DFT results

Crystal, Space group, System, Theory, Remark, Result
SrCl₄, "P1̄, triclinic", "(100) surface plane, film 20.3 angstroms in thickness", r2SCAN meta-GGA, -, ⟨dNN⟩ 2.508 angstrom; film thickness t from the outermost nuclear positions 19.34 angstrom; minimum distance between any two atoms 2.077 angstrom
CrCdO6I, P312, "neutral O vacancy, 27-atom cell", r2SCAN+rVV10, not the ground state, calculated max. energy gap near EF 0.902 eV; calculated electronic gap between occupied and empty levels 0.902 eV
Cr₅Al, "Cmmm, orthorhombic", -, r2SCAN+rVV10, doubtful, maximum spin magnetic moment on a single atom 2.741 μB
cubic antiperovskite Ca₃GeO, -, -, BEEF-vdW, -, modulus of rigidity (Hill average) 47.88 GPa; VRH Young's modulus 111.0 GPa; single-crystal elastic constant C11 116.9 GPa; single-crystal elastic constant C12 22.93 GPa; single-crystal elastic constant C44 48.48 GPa; ν_VRH 0.159
ZrAgZn₂, "P4/mmm, tetragonal", -, r2SCAN+SOC, -, density of states within about 0.4 eV of the Fermi energy 0.522 states/eV per atom
CaLa₂Te₃, "P3̄m1, trigonal", "(101̄0) surface plane, film 15.5 angstroms in thickness", HSE06 hybrid DFT, -, calculated band gap Eg 0.0 eV
Sc5Pd4Al, -, "(101) film, about 10 Å thick ({510} on the underlying cubic axes)", DFT (PBEsol), -, work function φ 3.8 eV
TaMoS₃Te, "P2/m, monoclinic", "Sb_Mo center, on 1 of 4 sublattice sites", vdW-DF, doubtful: it includes the strain energy of another functional's geometry, ΔE_sub 3.5 eV
V11Fe, C2/m, -, r2SCAN meta-GGA, -, density of states within about 0.4 eV of the Fermi energy 1.312 states/eV per atom
PbMn₂I₆, "C2/m, monoclinic", "neutral Pb_I center (next to 1 Mn and 2 Pb), cell size N_atoms = 36", HSE06+D3(BJ), -, calculated max. energy gap near EF 1.110 eV; calculated electronic gap between occupied and empty levels 1.110 eV; total spin magnetic moment of the cell 39 μB; maximum spin magnetic moment on a single atom 4.551 μB
Ba₄B₂N₄O, "Cmce, orthorhombic", "Ga_B center, on 1 of 8 sublattice sites", HSE06 hybrid DFT, -, calculated max. energy gap near EF 3.683 eV; calculated electronic gap between occupied and empty levels 3.683 eV
W₄S₄TeSe₃, "Cm, monoclinic", -, r2SCAN+D3(BJ), -, volume per atom 20 Å³/atom